Computed values

According to r2SCAN meta-GGA, gamma-titanium monoaluminide has a density of states within about 0.2 eV of the Fermi energy of 1.071 states/eV per atom and a ⟨vF⟩ of 2.998 10⁵ m/s.
At the r2SCAN meta-GGA level, Cr2Ta2C3 [C2/m, #12] ((010)-plane biaxial strain: +3%, cell clamped out of plane) shows a mean nearest-neighbor separation of 2.052 Å, a shortest Cr–neighbor distance in the first coordination shell of 1.984 Å and a maximum first-shell bond length around chromium of 2.025 Å.
According to PET-MAD-S 1.6 (machine-learned potential), Cs3KRb2Au3F3 [Cm, #8] has a volume per atom of 32 Å^3/atom.
At the PET-OMAD-S (machine-learned potential) level, Cd3Zn2S5 [I-4m2] shows an orientation-averaged phonon thermal conductivity at 300 K of 11.25 W m-1 K-1, a κ_lat ⊥ c at 300 K of 12.68 W m-1 K-1 and an average lattice thermal conductivity of the isotopically pure crystal at 300 K of 11.81 W m-1 K-1.